{"formula": "YCu2Sb2(170)", "sg": "Cmcm", "xc": "DFT-r2SCAN", "electron work function [eV]": 4.27}
{"formula": "Pd4GaGe", "sg": "Pnma", "xc": "DFT-r2SCAN", "formation energy per atom [eV/atom]": -0.56}
{"formula": "La3InO6", "sg": "Cmc21", "xc": "DFT-r2SCAN", "formation energy per atom [eV/atom]": -3.22}
{"formula": "Tm2InTe", "sg": "Cmcm", "xc": "DFT-HSE06", "remark": "4f levels left out", "calculated Eg [eV]": 0.00}
{"formula": "RbLaS4", "sg": "P4/nbm", "case": "(111) surface", "xc": "r²SCAN+rVV10", "surface formation energy [J/m2]": 0.50}
{"formula": "Fe3NiSi", "sg": "R3m", "xc": "DFT-r2SCAN", "maximum on-site magnetic moment [Bohr magnetons]": 2.79, "saturation magnetization [T]": 1.69, "Fermi-level spin polarization magnitude [%]": 50, "energy of the lowest non-ferromagnetic order relative to the ferromagnetic state [meV per magnetic atom]": 53}
{"formula": "Sr3Ni4Ge4", "sg": "Immm", "xc": "DFT-r2SCAN", "formation energy per atom [eV/atom]": -0.48}
{"formula": "Ga2GeTe", "sg": "I-42d", "xc": "DFT-r2SCAN", "formation energy per atom [eV/atom]": -0.24}